First-principles data

| Compound | Symmetry | System | experiment | Functional | E_form [eV/atom] |
|---|---|---|---|---|---|
| α-AlNaO₂ | No. 166 | - | AlNaO2 (Pna21): formation enthalpy = -1133.1 kJ/mol (298 K) | r2SCAN | -2.79 |
| Na2Si6O13 | P21 | - | - | r2SCAN | -2.89 |
| alpha-Ni₂P₂Th | - | - | - | r2SCAN | -1.12 |
| C₃Hf₄Tl₂ | No. 12 | - | - | r2SCAN | -0.74 |
| La₂Ni₅P₅ | No. 139 | - | - | r2SCAN | -0.93 |
| Pr10H3(SeH)3Se12 | P63/m | - | - | r2SCAN | -1.72 |
| FeGe₄In₂Ir₃Sr | No. 8 | - | - | r2SCAN | -0.41 |
| GeLi₂Sr | No. 59 | - | - | r2SCAN | -0.49 |
| B₁₂Co₃Re₂₅ | No. 6 | - | - | r2SCAN | -0.24 |
| alpha-WB | I41/amd | - | formation enthalpy = -17 kcal/mol (298 K) | r2SCAN | -0.38 |
| B₂NiSc | No. 63 | - | - | r2SCAN | -0.71 |
| ORuTc₃ | No. 164 | spin-restricted | - | r2SCAN | -0.49 |